Calculations on orthorhombic Eu2Pd3 [Immm] with HSE06 yield a magnetization M of 2.8 Bohr magnetons per atom.

With RS-DDH, we obtain for In3GaP2As2 [Amm2] a computed minimum direct band gap of 0.607 eV.

Calculations on tetragonal LiAg5In2Al4Se12 [I-4] with r²SCAN yield an enthalpy of formation of -0.8 eV/atom.

Calculations on orthorhombic In5GaP4Sb2 [C222] (uniaxial strain ∥ [010]: -0.5%) with SG4 yield a minimum optical phonon frequency ω_min at the Γ point (imaginary modes negative) of 38.92 cm⁻¹.

With PBEsol, we obtain for hexagonal MoTaAlC [P63mc] a minimum optical phonon frequency ω_min at the Γ point (imaginary modes negative) of 69.65 cm⁻¹, a phonon resistivity ρ_ph perpendicular to c at room temperature of 13.87 μΩ cm, a 300 K lattice-scattering resistivity along c of 47.20 μΩ cm, an electron-phonon coupling constant λ of 0.351 and a mean free path l_e of conduction electrons at room temperature of 7.704 nm.

With OFR2, we obtain for hexagonal ScZrZn6 [P-6m2] (remark: doubtful: it includes the strain energy of another functional's geometry) an enthalpy of formation of -0.3 eV/atom.

With r2SCAN+rVV10, we obtain for orthorhombic TaVNb2W2C6 [Amm2] an electronic DOS in a window of about ±0.4 eV centered on the Fermi energy of 0.455 states/eV per atom.

With revTPSS, we obtain for orthorhombic InBPAs [Pmm2] an electronic DOS in a window of about ±0.2 eV centered on the Fermi energy of 0.202 states/eV per atom.